Nb2Mo3 [R-3m], (0001) surface, 9.2 Å film; PBEsol; work function: 4.0 eV
(100) K₃InBr₄ surface [I4/mmm], 6.5 Å thick film; HSE03; electron affinity: 1.4 eV
HfSnS2Se2 [C2/m], Sb substituting for Sn (next to 4 S and 2 Se), 1 in 4; rVV10 (remark: doubtful: it relaxed to a cell whose proportions differ from the given one's by over 8%); net spin moment of the cell: 0.553 μB; largest spin moment on one atom: 0.068 μB
(101̄0) Y₆FeSn₂ surface [P6̄2m], 7.0 Å thick film; PBEsol+SOC; surface energy: 1.2 J/m2